Simulation summary

r²SCAN+rVV10 run on Ge15P8Te3Se in Pm-3n, face: (1 0 0) (remark: with most of the surface rearranged) finished: {100} Wulff area fraction = 11 %